Computed values

monoclinic ordered Mg₀.₂₅Zn₀.₇₅O in No. 8, substitutional Sn impurity at the Zn site (Sn_Zn) (site 3 of 3), 1 in every 18 substituted by GGA-PBEsol → lattice constant a 11.88 Å, lattice constant b 3.268 Å, lattice constant c 5.629 Å, mean distance from the doped site to its 4 nearest neighbours 2.180 Å, change in volume per atom 2.076 %
rhombohedral Al₂NP in No. 160 by GGA-PBE → lattice constant a 3.480 Å, lattice constant c 17.48 Å
rhombohedral ordered Sn₀.₂Si₀.₈C in No. 160, substitutional B impurity at the C site (B_C) (site 1 of 5), 20% B-doped by GGA-PBEsol → lattice constant a 3.153 Å, lattice constant c 40.56 Å, mean distance from the doped site to its 4 nearest neighbours 2.136 Å, change in volume per atom 2.083 %
alpha-tin in No. 227 by GGA-PBEsol → lattice constant a 6.530 Å [experiment: a = 6.49 Å (293 K, semiconducting tin)]